{"compound": "ordered Mg0.75Hg0.25Se", "space_group": "P-43m", "method": "r2SCAN", "average electron effective mass [m_e]": 0.17}
{"compound": "Mo1 Si1 Ta1", "space_group": "Fmmm", "method": "HSE06", "theoretical energy gap [eV]": 0.00}
{"compound": "Y2In2BN5", "space_group": "R-3m", "method": "PBEsol", "remark": "doubtful: two programs disagree under PBEsol", "formation energy per atom [eV/atom]": -0.27}
{"compound": "bismuthinite (Bi2S3)", "space_group": "Pnma", "system": "+0.75% biaxial strain in the (100) plane", "method": "MACE-MPA-0+D3(BJ) (machine-learned potential)", "strain-induced change in total energy [meV/atom]": 0.743, "half-trace of the in-plane stress tensor (compression negative) [GPa]": 0.641}
{"compound": "Cs2 Ge2 O3", "space_group": "R-3m", "method": "PBEsol", "bulk modulus B_0 [GPa]": 29}
{"compound": "Cs3KH3Br", "space_group": "Pmmm", "method": "PBEsol", "volume [Å^3/atom]": 34.7}
{"compound": "HfZrGe2O8", "space_group": "I-4m2", "method": "r2SCAN", "average electron effective mass [m_e]": 0.53}
{"compound": "Pt1 S4 Se2 Zr2", "space_group": "P3m1", "method": "rVV10", "formation energy per atom [eV/atom]": -1.20}